Calculated properties

compound, case, theory, remark, "monolayer thickness d between the uppermost atoms of the uncoated substrate and of the molecules, neglecting H [Å]"
bare monoclinic ZrO2(-111), "ordered monolayer of the amine C6H7N (R-NH2 → RNH2*, R = phenyl), 2.25 molecules per nm², 1 per cell", rev-vdW-DF2, this kind of calculation missed its lab check, 3.1